First-principles data

anatase TiO2 in I41/amd, Mn on Ti's site, in its lowest form at each charge / DD-r2SCAN (remark: not checked against measurements) / transition level above valence band (0/-1): 2.60 eV / pressure coefficient of the transition level's height above the valence band (0/-1): 33 meV/GPa / pressure coefficient of the transition level's depth below the conduction band (0/-1): -34 meV/GPa
gas-phase abstraction Cu(acac)2 + OH → Cu(CH3C(O)CHC(CH2)O)(acac) + H2O, acac: acetylacetonate / PW6B95-D3(BJ)//ωB97X-D3(BJ) (remark: the same calculation in ωB97M-V missed its lab check on activation energies) / activation enthalpy at 298 K (from separated reactants, triplet path): -16.0 kJ/mol
AlH$_2$Cl adsorbate on Al-terminated γ-TiAl (110) / optB88-vdW//rev-vdW-DF2 (remark: the same calculation in rev-vdW-DF2 missed its lab check; a bond is so stretched that an adsorbate may be little more than its pieces) / adsorption energy (negative if bound): -2.04 eV / formation energy (against Al(s), HCl(g) and H2(g)): -2.43 eV
the gas-phase dissociation In(iPr-fmd)2 → In(iPr-fmd) + iPr-fmd, iPr-fmd: N,N'-diisopropylformamidinato / B2GP-PLYP-D3(BJ)//ωB97X-D3(BJ) (remark: not checked against measurements) / bond dissociation energy at 0 K: 1.64 eV
bare MgO(100), C atom (bonded to 3 H and N; one of 4 alike) of intact adsorbed Zr(NEtMe)4, coverage 0.71 per nm² / r2SCAN+rVV10 / shortest bond length C-H: 1.09 Å / longest bond length C-H: 1.10 Å / bond length C-N: 1.46 Å / height above the adsorbate-free surface's top heavy atom: 3.0 Å
amorphous Si2N2O, reaction Si-N + HF → Si-F + H-N of one molecule with one Si-N bond, at one 1.75 Å bond picked for a low transition state, with the attacked Si bonded to 4 N, and the leaving N to 3 Si at angles of 115° and 154° to the bond / PBE0-D3(BJ) on r2SCAN+rVV10 geometries (remark: a learned potential made the glass) / theoretical gap of the cell at Γ (before the molecule comes): 5.91 eV / theoretical gap of the cell at Γ (with the molecule beside it, before it reacts): 6.07 eV
ordered Sc$_{0.125}$Al$_{0.875}$N in Cm, Cl dopant on a N site, ordered alloy, Wyckoff position 2a, coordinated by 4 Al at an average distance of 1.94 Å, chemical potentials referenced to the elemental phases / HSE06 (remark: not checked against measurements) / formation energy with Fermi level in mid gap: 2.03 eV / most stable charge with Fermi level in mid gap: 2 e / formation energy with Fermi level at valence band top (charge +2): -3.35 eV / formation energy with Fermi level at valence band top (charge 0): 6.15 eV
Si0.5Ge0.5(100)-(2×1), with one Cl on each dimer atom, etch step (*Ge)2SiCl2 + HCl(g) → (*Ge)SiCl3 + *GeH (HCl breaking the Si-Ge back bond; once the site has reacted with 1 Cl2), at the Si that starts bonded to Cl at 2.03, Cl at 2.09, Ge at 2.37 and Ge at 2.43 Å, whose 2.37 Å bond breaks, 1.22 nm² cell / rev-vdW-DF2//r2SCAN+rVV10 (remark: not checked against measurements; includes the strain of a crowded layer; one random arrangement of the alloy) / adsorption energy before reaction (negative if bound): -0.18 eV / reaction energy (from the separated reactants to the product, at the best site found): -0.88 eV